{"formula": "alpha-Mg2V2O7", "sg": "P21/c", "case": "-3% uniaxial strain along [010], other dimensions held", "xc": "r2SCAN meta-GGA", "remark": "without LO-TO splitting", "highest zone-center phonon frequency [cm⁻¹]": 1012}
{"formula": "Ti2CoAg", "sg": "I4/mmm", "xc": "r2SCAN meta-GGA", "remark": "doubtful; without LO-TO splitting", "highest zone-center phonon frequency [cm⁻¹]": 255}
{"formula": "Hg4ZnS4Se", "sg": "No. 160", "xc": "SevenNet-0 (machine-learned potential)", "remark": "without LO-TO splitting", "highest zone-center phonon frequency [cm⁻¹]": 278}
{"formula": "Ni4In", "sg": "No. 74", "xc": "DFT (PBEsol)", "remark": "without LO-TO splitting", "highest zone-center phonon frequency [cm⁻¹]": 309}
{"formula": "HfTa2NbC3", "sg": "No. 160", "xc": "PET-OMat-S (machine-learned potential)", "remark": "without LO-TO splitting", "highest zone-center phonon frequency [cm⁻¹]": 683}
{"formula": "Rb2FeSe2O6", "sg": "No. 166", "xc": "MACE-MPA-0 (machine-learned potential)", "remark": "without LO-TO splitting", "highest zone-center phonon frequency [cm⁻¹]": 751}
{"formula": "PdNiSi", "sg": "No. 129", "xc": "DFT (PBEsol)", "remark": "without LO-TO splitting", "highest zone-center phonon frequency [cm⁻¹]": 438}
{"formula": "RuCo2Pt5Ni2", "sg": "No. 10", "xc": "DFT (PBEsol)", "remark": "without LO-TO splitting", "highest zone-center phonon frequency [cm⁻¹]": 249}
{"formula": "Ba2MnB2O6", "sg": "No. 166", "xc": "SevenNet-l3i5 (machine-learned potential)", "remark": "not the ground state; without LO-TO splitting", "highest zone-center phonon frequency [cm⁻¹]": 1172}
{"formula": "C22H18O2", "sg": "No. 2", "case": "2 GPa", "xc": "CHGNet 0.3.0+D3(BJ) (machine-learned potential)", "remark": "doubtful: it relaxed to a cell whose proportions differ from the given one's by over 8%; without LO-TO splitting", "highest zone-center phonon frequency [cm⁻¹]": 3189}
{"formula": "RbRuS2", "sg": "No. 15", "xc": "PET-OMat-S (machine-learned potential)", "remark": "without LO-TO splitting", "highest zone-center phonon frequency [cm⁻¹]": 417}
{"formula": "BaCdIrZn6", "sg": "No. 156", "xc": "r2SCAN meta-GGA", "remark": "without LO-TO splitting", "highest zone-center phonon frequency [cm⁻¹]": 179}